Computed values

formula, symmetry, case, method, remark, result, measured
Ca2Ta2O7, Fd-3m, "As substituting for O (next to 4 Ca), 1 in 28", PBEsol, -, total magnetic moment per cell 1 Bohr magnetons; largest single-site spin moment (m_max) 0.355 Bohr magnetons, -
RuNi₄Ag₃, #1, -, PBEsol, -, DOS within ~0.4 eV of EF 1.348 states/eV per atom; spin polarization near the Fermi level -40.82 %; largest single-site spin moment (m_max) 0.639 Bohr magnetons, -
Zr₄NiSi₄, #12, -, r2SCAN, "doubtful: the average over energy may be far from the value at the Fermi level itself, and can even change the other way", DOS within ~0.4 eV of EF 0.446 states/eV per atom, -
SnPt₂Se₆, #162, -, r2SCAN, -, conduction-band effective mass 0.60 m_e, -
Sc2MnAgC, P4/mmm, -, r2SCAN, not the ground state, a-axis length 4.566 angstrom; cell length c 3.939 angstrom, -
CaYPd4Ga2, P-6m2, "neutral Y-on-Ga antisite, 32-atom cell, from the pure elements", r2SCAN, -, defect formation energy 0.69 eV, -
LuAlH₆, #225, -, PBEsol+D3(BJ), -, ΔEf -0.13 eV/atom, -
Al2PAs, Pca21, -, PET-OMat-S (machine-learned potential), -, elastic Debye temperature θD 446.9 K, -
Cu₂HfS₃(100) slab, #11, slab thickness = 6.0 Å, PET-MAD-S 1.6+D3(BJ) (machine-learned potential), -, surface energy γ 0.52 J m-2, -
In5N2AsSb2, Cm, -, PBEsol, -, DOS within ~0.2 eV of EF 0.122 states/eV per atom, -
Hf₄Ta₄MnRu₇, #215, -, PBEsol, -, average volume per atom 15.8 Å³ per atom, -
CaBe2Ge2-type SrPd₂Sb₂(100) slab, -, slab thickness = 9.3 Å, optB88-vdW, -, DOS within ~0.2 eV of EF 0.481 states/eV per atom, -
Co₂PtCu₂(110) slab, #71, slab thickness = 8.4 Å, EAM (force field), -, surface energy γ 2.10 J m-2, -
MnPtS4, P2/m, -, r²SCAN+rVV10, -, crystallographic density Dx 5.561 g/cm^3; mean distance to the closest neighbouring atom 2.359 angstrom; a-axis length 5.477 angstrom; lattice parameter b 3.462 angstrom; cell length c 5.956 angstrom; angle between the a and c axes of the conventional cell 90.28 degrees, -
LiTl2FeF6, Fm-3m, "neutral F interstitial, 30-atom cell", PBEsol+DMFT, -, largest paramagnetic-state d-shell local moment at long times 4.829 Bohr magnetons; max. d-shell μ_inst 4.845 Bohr magnetons, -
ZrNb3C3, R3m, "(11-20) surface, 7.9 Å film", r²SCAN+SOC, -, DOS within ~0.2 eV of EF 0.641 states/eV per atom, -
RaFeTeO6, P312, "neutral Fe interstitial, 27-atom cell", r²SCAN+rVV10, "doubtful: the moment doesn't fit the electron count, so bands are partly filled on this k-mesh", total magnetic moment per cell 18.71 Bohr magnetons; largest single-site spin moment (m_max) 3.870 Bohr magnetons, -
Mn₆Co₅Ni(001) slab, #71, slab thickness = 6.0 Å, PBEsol, doubtful, spin polarization near the Fermi level 17.59 %, -
Cs₂RbAlCl₆, #225, "Ba_Rb, 1 in every 4 substituted", PBEsol, -, theoretical largest gap near EF 4.487 eV; theoretical occupied-unoccupied gap 0.000 eV, -
PtS, #84, "Si_S, x_Si = 6.25%", DD-r²SCANH, -, theoretical largest gap near EF 0.567 eV; theoretical occupied-unoccupied gap 0.567 eV, undoped PtS (P42/mmc): optical gap 0.8 eV (298 K)
CrCoP, Pnma, "(010) surface, 3.5 Å film", PBEsol, -, surface energy γ 2.72 J m-2, -
Al₅NP₃As, #44, -, PET-OMat-S (machine-learned potential), -, bulk elastic modulus 90 GPa, -
HfS₂(001) slab, #227, slab thickness = 10.2 Å, HSE06, -, VBM depth below vacuum 6.49 eV, -
La₂Cr₂CSi₂(100) slab, #139, slab thickness = 7.9 Å, r2SCAN, -, surface energy γ 1.06 J m-2, -
Be₁₂Mo, #139, "Mo_Be× (12-fold site), supercell size: 52 atoms, chemical potential limit: Mo-rich", PBEsol, -, defect formation energy 3.43 eV, -
Co₃Ni₅Ge₈, #6, "In_Ge (site 2 of 8), 1 in every 16 substituted", HSE06, -, DOS within ~0.4 eV of EF 0.234 states/eV per atom, -
Hf₂Nb₂CoNiGe₄, #8, -, PBEsol, -, average volume per atom 15.4 Å³ per atom, -
Y₃AlC₃, #51, "Ga_Al, 1 in every 4 substituted", r2SCAN, -, DOS within ~0.4 eV of EF 0.288 states/eV per atom, -
Ti₆N₂O(101̄0) slab, #162, slab thickness = 17.8 Å, HSE06, -, theoretical Eg 0.00 eV, -
MoRu₃Ni₂(010) slab, #38, slab thickness = 4.0 Å, PBEsol, -, mean distance to the closest neighbouring atom 2.421 angstrom; z_max − z_min of the slab's atomic positions 2.512 angstrom; shortest interatomic distance 2.265 angstrom, -
ScNbPt₂Sn₂, #31, "V_Sc×, 24-atom supercell", PBEsol, -, theoretical largest gap near EF 0.249 eV; theoretical occupied-unoccupied gap 0.000 eV, -
Nb, #229, -, r²SCAN+rVV10, -, DOS within ~0.4 eV of EF 1.360 states/eV per atom, -